Crystal  Case  Functional  Remark  Adsorption energy E_ads (negative = exothermic) [eV]
CF3COOH adsorbate on the (101) surface of α-cristobalite SiO2 with a single silanol coverage of 4.9 per nm²  adsorbed without dissociation, 0.61/nm²  rev-vdW-DF2//r2SCAN+rVV10  the same calculation in r2SCAN+rVV10 missed its lab check  -0.82